formula; system; theory; remark; result
a free-standing (110) film of 8 cation layers cut from cubic (Fm-3m) ZrO2; with 2 H2O taken up on each face per 36 Å² cell; r2SCAN+rVV10; "not checked against measurements; the film left that phase as it relaxed, and what it became depends on the search"; "percent change in the distance between cation planes 1 and 2 with respect to the bulk (counting inward from each surface and averaging the two) -14.8 %; percent change in the distance between cation planes 2 and 3 with respect to the bulk (counting inward from each surface and averaging the two) 16.9 %; percent change in the distance between cation planes 3 and 4 with respect to the bulk (counting inward from each surface and averaging the two) -10.2 %; percent change in the distance between cation planes 4 and 5 with respect to the bulk (counting inward from each surface and averaging the two) 14.9 %"
substrate-free HfO2 film 6 cation layers thick, cut parallel to the (010) plane of the antipolar Pbca crystal; indexed on a 10.0 × 5.2 × 5.0 Å cell, in-plane lattice relaxed, with areas as cut, bare; r2SCAN+rVV10; this method missed its lab check; "percent change in the distance between cation planes 1 and 2 with respect to the bulk (counting inward from each surface and averaging the two) -4.7 %; percent change in the distance between cation planes 2 and 3 with respect to the bulk (counting inward from each surface and averaging the two) -0.1 %; percent change in the distance between cation planes 3 and 4 with respect to the bulk (counting inward from each surface and averaging the two) -0.4 %"
unsupported 7-cation-layer (011) slab cleaved from ferroelectric o-Hf0.5Zr0.5O2 (Pca21); polar axis c, Hf and Zr in alternate planes, bare; r2SCAN+rVV10; "this method missed its lab check; it may have no barrier to the lower form; only metastable"; "relative change in interlayer spacing from the bulk value for cation layers 1 and 2 (layer 1 at the positive face of the polarisation) -24.3 %; relative change in interlayer spacing from the bulk value for cation layers 2 and 3 (layer 1 at the positive face of the polarisation) 14.0 %; relative change in interlayer spacing from the bulk value for cation layers 3 and 4 (layer 1 at the positive face of the polarisation) -2.3 %; relative change in interlayer spacing from the bulk value for cation layers 4 and 5 (layer 1 at the positive face of the polarisation) -1.3 %; relative change in interlayer spacing from the bulk value for cation layers 5 and 6 (layer 1 at the positive face of the polarisation) 8.4 %; relative change in interlayer spacing from the bulk value for cation layers 6 and 7 (layer 1 at the positive face of the polarisation) -15.2 %"